Calculated properties

At the DFT (r2SCAN) level, a freestanding 0.92-nm-diameter nanowire oriented along the [2-1-10] direction of tantalum(III) nitride in P-6m2 (18 atoms per repeat, as Ta9N9, 300 K, current along the wire) (remark: not checked against measurements; magnetic here, unlike the bulk, perhaps spuriously; functionals differ widely on its moments) shows a ballistic conductance at E − E_F = -0.2 eV of 4.06 G₀, a ballistic conductance at E − E_F = -0.1 eV of 4.08 G₀, a ballistic conductance at E − E_F = +0.1 eV of 4.45 G₀ and a ballistic conductance at E − E_F = +0.2 eV of 4.46 G₀.